DFT results

The (001) facet of orthorhombic PtMo5Nb6 (space group Immm) (film 13.5 angstroms in thickness) was studied in DFT-r2SCAN, where its density of states N(E) averaged over approximately E_F ± 0.2 eV equals 0.745 states/eV per atom.
Within DFT-HSE06, the (100) facet of tetragonal PtCo3 (space group I4/mmm) (film 3.6 angstroms in thickness) (remark: doubtful: the cells may be in different spin or electronic states, so their differences needn't come from the stated change) is found to have a density of states N(E) averaged over approximately E_F ± 0.2 eV of 0.201 states/eV per atom, a spin polarization near E_F of -5.17 % and a maximum spin magnetic moment on a single atom of 2.281 Bohr magnetons.
Within HSE03, the (001) surface of Pt2Cu5 (space group C2/c) (17.0 Å film) is found to have a density of states N(E) averaged over approximately E_F ± 0.2 eV of 0.274 states/eV per atom.
Within DFT-r2SCAN, the (001) facet of monoclinic Sc3Te2Se2 (space group C2/m) (film 13.6 angstroms in thickness) is found to have a density of states N(E) averaged over approximately E_F ± 0.2 eV of 0.360 states/eV per atom.
The (100) surface of Sn5Se5S (space group C2/m) (12.2 Å film) was studied in WC, where its density of states N(E) averaged over approximately E_F ± 0.2 eV equals 0.598 states/eV per atom.
Within HISS+SOC, tetragonal Al3ZnRu2 (space group P4/mmm) is found to have a density of states N(E) averaged over approximately E_F ± 0.2 eV of 0.189 states/eV per atom.
The (10-10) surface of Ru3CuAl2 (space group P-3m1) (14.5 Å film) was studied in rev-vdW-DF2, where its density of states N(E) averaged over approximately E_F ± 0.2 eV equals 0.866 states/eV per atom.
Within DFT-PBEsol, the (10-10) facet of hexagonal Pt5Fe (space group P-62m) (film 12.4 angstroms in thickness) is found to have a density of states N(E) averaged over approximately E_F ± 0.2 eV of 1.288 states/eV per atom, a spin polarization near E_F of -0.17 % and a maximum spin magnetic moment on a single atom of 3.269 Bohr magnetons.
The (110) facet of tetragonal AlFe2 (space group I4_1/amd) (film 7.6 angstroms in thickness) was studied in r2SCAN+rVV10, where its density of states N(E) averaged over approximately E_F ± 0.2 eV equals 0.538 states/eV per atom, its spin polarization near E_F equals -40.06 % and its maximum spin magnetic moment on a single atom equals 2.976 Bohr magnetons.
Within DFT-r2SCAN, hexagonal indium bismuthide (InBi) (space group P6_3mc) is found to have a density of states N(E) averaged over approximately E_F ± 0.2 eV of 0.044 states/eV per atom.
Within HISS, the (101) facet of tetragonal Nb5Ta4Hf (space group P4/mmm) (film 12.9 angstroms in thickness) is found to have a density of states N(E) averaged over approximately E_F ± 0.2 eV of 0.891 states/eV per atom.
The (001) facet of tetragonal Ni4HfP2 (space group P4_2/mnm) (film 3.5 angstroms in thickness) was studied in r2SCAN+rVV10, where its density of states N(E) averaged over approximately E_F ± 0.2 eV equals 0.862 states/eV per atom.
The (110) facet of tetragonal Al2Co3Ti5 (space group P4/mmm) (film 8.1 angstroms in thickness) was studied in BEEF-vdW, where its density of states N(E) averaged over approximately E_F ± 0.2 eV equals 0.953 states/eV per atom, its spin polarization near E_F equals 4.84 % and its maximum spin magnetic moment on a single atom equals 0.332 Bohr magnetons.
A (110) film of MnFe2PdNi2 (about 7 Å thick) was studied in mBEEF, where its density of states N(E) averaged over approximately E_F ± 0.2 eV equals 0.679 states/eV per atom, its spin polarization near E_F equals -54.27 % and its maximum spin magnetic moment on a single atom equals 4.221 Bohr magnetons.
Within DFT (LDA), the (100) facet of tetragonal Mo5Nb2Ta (space group I4/mmm) (film 6.7 angstroms in thickness) is found to have a density of states N(E) averaged over approximately E_F ± 0.2 eV of 1.115 states/eV per atom.
Within BEEF-vdW, the (110) facet of tetragonal Al2Ru3TaTi4 (space group P4mm) (film 6.4 angstroms in thickness) is found to have a density of states N(E) averaged over approximately E_F ± 0.2 eV of 0.716 states/eV per atom.
The (100) facet of tetragonal MoTi4C4 (space group I4/m) (film 13.5 angstroms in thickness) was studied in r2SCAN+SOC, where its density of states N(E) averaged over approximately E_F ± 0.2 eV equals 0.468 states/eV per atom.
Within DFT-r2SCAN, tetragonal AlCu2Zr5 (space group I4/mmm) is found to have a density of states N(E) averaged over approximately E_F ± 0.2 eV of 0.764 states/eV per atom.
Within DFT-HSE06, the (110) facet of tetragonal Zn5AuPd4 (space group P4/mmm) (film 8.1 angstroms in thickness) (remark: doubtful) is found to have a density of states N(E) averaged over approximately E_F ± 0.2 eV of 0.320 states/eV per atom.
Within DFT (LDA), the (110) facet of tetragonal CrGeO4 (space group I4_1md) (film 4.4 angstroms in thickness) is found to have a density of states N(E) averaged over approximately E_F ± 0.2 eV of 0.303 states/eV per atom, a spin polarization near E_F of 100 % and a maximum spin magnetic moment on a single atom of 1.827 Bohr magnetons.
Within DFT-r2SCAN, the (100) surface of Zr2ZnIn (space group I4/mmm) (4.3 Å film) is found to have a density of states N(E) averaged over approximately E_F ± 0.2 eV of 1.699 states/eV per atom.
CaCo2Si2N (space group I4/mmm) was studied in r2SCAN+rVV10, where its density of states N(E) averaged over approximately E_F ± 0.2 eV equals 0.581 states/eV per atom.
Within vdW-DF3-opt1, hexagonal CuAu2 (space group P-62m) is found to have a density of states N(E) averaged over approximately E_F ± 0.2 eV of 0.289 states/eV per atom.
The (11-20) facet of rhombohedral PdBaGe2 (space group R-3m) (film 8.6 angstroms in thickness) was studied in DFT-PBEsol (remark: doubtful), where its density of states N(E) averaged over approximately E_F ± 0.2 eV equals 0.608 states/eV per atom.